Calculations on a (100)-oriented Ga1 In4 P5 surface in #119 (6.1-Å-thick slab) with PBEsol yield an ionization potential of 5.2 eV. Calculations on a (100)-oriented Ag2 Ca1 Ge1 S4 surface in #23 (10.2-Å-thick slab) with HSE06 yield an ionization potential of 6.2 eV. With HSE12s, we obtain for a (001)-oriented Ge1 Si1 Sn2 surface in #11 (d_slab = 7.0 Å, hydrogen termination) an ionization potential of 5.0 eV. With LDA, we obtain for a nanosheet of I4 Ti1 Zr1 in #8 (number of layers: 2) (remark: doubtful) an ionization potential of 4.0 eV. Calculations on a (11-20)-oriented Li1 Lu1 Te2 surface in #166 (10.5-Å-thick slab) with r2SCAN yield an ionization potential of 4.9 eV. With PBEsol, we obtain for a slab cut parallel to the (100) plane of As1 Cu1 Se2 (thickness: approx. 8 Å, indexing: ordered cell, substitution: Bi for outermost As) an ionization potential of 4.3 eV. Calculations on a (11-20) film of CuIrS2 (about 14 Å thick (on the ordered crystal's own axes)) with HSE12 yield an ionization potential of 5.9 eV. With HSE06, we obtain for a (010)-oriented O2 Ta1 surface in #14 (9.6-Å-thick slab) an ionization potential of 5.0 eV.